First-principles data

crystal & symmetry & system & theory & remark & result & experimental value \\
\hline
ordered Ba₀.₅Ca₀.₅Ta₀.₅Nb₀.₅O₃ & F4̄3m, cubic & +3% uniaxial strain along [001], other dimensions held & HISS+SOC & - & calculated band-gap energy 0.00 eV & - \\
cadmium indium sulfide & R3̄m, rhombohedral & on the lattice of CdBi2S4 & HSE06+D3 & - & average electron effective mass 0.38 mₑ & unstrained CdIn2S4 (phase not stated): electron mass = 0.19 m_e (70 to 500 K, Hall and Seebeck effects) \\
ordered Ti₂Ga₀.₅Al₀.₅N & P6̄m2, hexagonal & - & optPBE-vdW & - & volume 13.3 Å³ per atom & - \\
V₃BaO₈ & C2/m, monoclinic & - & MS0 & doubtful: it includes the strain energy of another functional's geometry & formation energy per atom -2.76 eV/atom & - \\
Ag₃Rb₂KO₆ & C2/m, monoclinic & C2/m order with 67% unlike pairs & HSE06 & - & formation energy per atom -0.54 eV/atom & - \\
NiPdPt₂Co₂ & P4mm, tetragonal & - & LDA & - & magnetic moment per atom 0.87 Bohr magnetons per atom & - \\
Cu₂AgPO₄ & I4̄2m, tetragonal & - & PBEsol & - & lowest optical phonon frequency at Γ (imaginary shown as negative) -85.31 1/cm & - \\
C₅H₁₀CdN₄O₄S₂ & P2₁2₁2₁, orthorhombic & - & vdW-DF-cx & doubtful & m_h* (harmonic average over directions) 5.875 mₑ & - \\
Al₂GaPAs₂ & Imm2, orthorhombic & -2% biaxial strain in the (100) plane & PBEsol & - & static relative permittivity 12.0 & - \\
PtHf₃Se₈ & P1, triclinic & -1% biaxial strain in the (001) plane & r²SCAN+D3(BJ) & - & calculated E_g (direct) 0.638 eV & - \\
Mg3HgZnS5 & R3m & +0.5% biaxial strain in the (11-20) plane & HSE06 & - & volume 22.9 Å³ per atom & - \\
Ba3Be3As2PH3 & R3 & - & LC-ωPBE & - & calculated E_g (direct) 7.048 eV & - \\
Al₅Cu₄Ru & C2/m, monoclinic & - & r2SCAN & - & volume 14.0 Å³ per atom & - \\
Bi₂SO₅ & P1, triclinic & at 7.5 GPa & r2SCAN & - & m_h* (harmonic average over directions) 1.597 mₑ & - \\
Fe₃ScCa₂O₈ & Cm, monoclinic & on the lattice of Ca2ScIn3O8 & HSE06 & - & calculated band-gap energy 2.41 eV & - \\
Al₅Ti₄Rh & P4/mmm, tetragonal & - & LDA & doubtful: it includes the strain energy of another functional's geometry & formation energy per atom -0.54 eV/atom & - \\